Task: estimate the r2SCAN result for Cd on Zn's site in Zn2SnO4 [P4122] (on the 4c site with 4 O neighbours at a mean 1.99 Å) (remark: this charge state isn't settled).
Answer: Cd–O nearest-neighbour bond length for charge +1 2.12 Å and magnitude of the Cd displacement from its lattice site for defect charge +1 0.03 Å

Q: What does r2SCAN give for Cd on Dy's site in Dy2O3 [Ia-3] (on the 8a site with 6 O neighbours at a mean 2.28 Å) (remark: this charge state isn't settled)?
A: The Cd–O nearest-neighbour bond length for charge +1 is 2.27 Å and the magnitude of the Cd displacement from its lattice site for defect charge +1 is 0.00 Å.